Computed values

r2SCAN+rVV10 run on B/P co-doped amorphous silica (3 B and 2 P per 14 Si, Si₂₈B₆P₄O₇₅ supercell), reaction P=O + HCl → P(Cl)-OH of one molecule with one P=O bond, at one 1.45 Å bond picked for a low transition state, with the attacked P bonded to 4 O, and the double bond's O to 1 P (remark: the glass is a bond-switching model; the highest of 2 saddles) finished: ZPE correction to the barrier measured from the separated reactants (free gas and empty glass) = 0.14 eV